Calculated properties

At the r2SCAN+rVV10 level, the reaction La-O + NH3 → La-NH2 + H-O of one molecule with one La-O bond in a-LaAlO3 (at one 2.59 Å bond picked as typical, with the attacked La bonded to 7 O, and the leaving O to 1 Al and 3 La at angles of 92°, 99° and 102° to the bond, before the molecule comes) (remark: a learned potential made the glass) shows a QTAIM charge of the attacked La center of 2.17 e and a Bader charge on the leaving O atom of -1.50 e.